Calculated properties

Task: estimate the GGA-PBE result for a neutral Se-on-Te antisite in a sheet of InGaSeTe (36-atom cell) (remark: doubtful).
Answer: ionisation energy 5.82 eV

Q: What does r²SCAN give for an isolated sheet of BiSbSe2Te?
A: The ionisation energy is 5.74 eV.